DFT results

The etch step (*O)2SiF2 + Cl(g) → (*O)SiClF2 + *O• (Cl• breaking the Si-O back bond, from the Si side) on α-quartz SiO2(0001) with 9.7 F per nm² (1.44 nm² cell) was studied in transition-state theory on HSE06-D3(BJ)//r²SCAN+rVV10 with a ωB97M-V cluster correction (remark: r2SCAN+rVV10 missed its lab check on barriers; semilocal DFT tends to lower or remove radicals' barriers; without the halogen atom's spin-orbit coupling), where its log10 of the rate of crossing the barrier in s⁻¹ (from the gas at 1 Torr, per free site, 25 °C) equals -22.2, its log10 of the rate of crossing the barrier in s⁻¹ (from the gas at 1 Torr, per free site, 250 °C) equals -10.7 and its log10 of the rate of crossing the barrier in s⁻¹ (from the gas at 1 Torr, per free site, 600 °C) equals -4.5.